the reaction Rh(C2H4)2(Cp)* → Rh(C2H4)2* + (Cp)* on Rh(211) precovered with 1.7 (Cp) per nm², 1.78 nm² cell; harmonic transition-state theory on rev-vdW-DF2 (remark: this method missed its lab check on clean surfaces' barriers; the layer rearranges into a higher form than its reference, and a lower one may exist; an adsorbate's ring lies on the surface, and has nearly left its metal; an adsorbed state may be short-lived; the saddle has no imaginary mode on a rigid slab; the search may have missed a lower arrangement of the layer; the saddle is mainly another motion than the bond's breaking; may be too fast, as any rise to the separated fragments isn't counted); log10 k$_{fwd}$ (s⁻¹) at 200 °C: 10.2; log10 k$_{fwd}$ (s⁻¹) at 300 °C: 10.7; log10 k$_{fwd}$ (s⁻¹) at 400 °C: 11.0
elementary step O$_3$* → O$_2$* + O* on O-covered Ir(211) with 9.1 preadsorbed O atoms per nm², surface cell area 1.09 nm²; harmonic transition-state theory on rev-vdW-DF2 (remark: this method missed its lab check on clean surfaces' barriers; the layer rearranges into a higher form than its reference, and a lower one may exist; an adsorbed state may be short-lived; it may split as it lands; the layer has a lower arrangement that the search missed; the search may have missed a lower arrangement of the layer; no saddle, as the path falls straight to the products); log10 k$_{fwd}$ (s⁻¹) at 200 °C: 10.0; log10 k$_{fwd}$ (s⁻¹) at 300 °C: 10.3; log10 k$_{fwd}$ (s⁻¹) at 400 °C: 10.6